DFT results

PBE+U run on GdAgMnO4 (space group P4/nmm) finished: formation energy = -2.14 eV/atom
RPBE run on CuPt-ordered Ga2PAs (space group R3m) finished: calculated smallest direct gap = 1.126 eV [experiment: GaP0.5As0.5 (alloy, F-43m): smallest direct gap 2.04 eV (polycrystal, 1e+17 carriers per cm³, 300 K, electroreflectance)]
WC+SOC run on SnSi2CGe2 (space group P3m1), at 10 GPa finished: density of states within about 0.4 eV of the Fermi level = 0.154 states/eV per atom
PET-OMat-S (machine-learned potential) run on Fe2MnPt3Ni2 (space group Pmmm) (remark: not the ground state) finished: volume = 13.4 Å³/atom
PBEsol+D3(BJ) run on Cd3BeS2Se2 (space group Cmm2) (remark: doubtful) finished: hole mass (harmonic mean over directions) = 0.912 m_e
HSE06 hybrid DFT run on Cu3NbSe2S2 (space group Cmm2), -1% biaxial strain in the (001) plane finished: calculated smallest direct gap = 2.901 eV
r2SCAN meta-GGA run on Sn2PbSi (space group R3m) finished: volume = 32.7 Å³/atom
r2SCAN meta-GGA run on ZnIn2S4 (space group Ama2) finished: hole mass (harmonic mean over directions) = 0.635 m_e, energy relative to the I-4 order = 14.56 meV/atom
DFT (PBE) run on HfTi2V2N5 (space group R3m), (0001) plane strained biaxially by +0.8% finished: strain normal to the (0001) plane = -0.748 %
DFT (PBE) run on CuNbO3 (space group R-3c) finished: electron effective mass = 0.53 m_e
DFT (PBE) run on W3Mo2Si10 (space group Fmmm), uniaxially strained by +4.5% along [100], zero transverse strain finished: density of states within about 0.4 eV of the Fermi level = 0.131 states/eV per atom
HSE06 hybrid DFT run on Al2PAs (space group R3m) finished: calculated band gap = 2.07 eV
MACE-MPA-0 (machine-learned potential) run on Si2GeO6 (space group C2), (010) plane strained biaxially by +1.6% finished: lowest optical phonon at the zone centre (negative if imaginary) = 105.9 cm⁻¹
DFT (PBEsol) run on GeSi4C5 (space group R3m), on the lattice of SnSi4C5 finished: calculated band gap = 1.67 eV
revPBE run on Mg2SO4 (space group P2/c) finished: calculated band gap = 1.34 eV
DFT (PBEsol) run on VOSe (space group Cmmm), -2.4% uniaxial strain along [100] finished: magnetic moment = 0.34 μB/atom
DFT (PBE) run on In3Ga3AlAs7 (space group R3m), on the lattice of In3Ga3AlSb7 finished: mean distance to the nearest neighbour = 2.714 Å, mean distance from the As site to its 4 nearest neighbours = 2.773 Å
DFT (PBE) run on YLu2AlN4 (space group R3m) (remark: doubtful: the gap is so narrow that the bands may be inverted) finished: electron effective mass = 0.22 m_e
DFT (PBEsol) run on Mg4Ir10CoNiB4 (space group P4/m), (001) plane strained biaxially by -3.6% finished: volume = 12.0 Å³/atom
r2SCAN meta-GGA run on Zr2HfGeO8 (space group Cm), on the lattice of Zr2TiGeO8 (remark: doubtful) finished: hole mass (harmonic mean over directions) = 5.185 m_e
PBE+D3 run on CaSrSn2O6 (space group I-42m) finished: calculated band gap = 1.72 eV
r2SCAN+rVV10 run on CsKAgScCl6 (space group F-43m) finished: volume = 27.4 Å³/atom
DFT (PBEsol) run on Mo3Ni (space group Pm-3m) finished: volume = 14.1 Å³/atom
TPSS run on Ge2Bi2Se2Te3 (space group Cm) (remark: doubtful: the gap is so narrow that the bands may be inverted) finished: electron effective mass = 0.13 m_e